Simulation summary

We ran r2SCAN on a dilute Al solute in Co3C (Pnma) and found that its solution energy of Al is -0.59 eV, its solution energy of Al at the solubility limit is 0.48 eV and its misfit volume of Al is 2.1 Å³.
When a dilute Al solute in Ti<sub>8</sub>CN<sub>7</sub> (Fm-3m, cubic) is calculated with r2SCAN, the solution energy of Al is -0.61 eV, the solution energy of Al at the solubility limit is 1.01 eV and the misfit volume of Al is -1.9 Å³.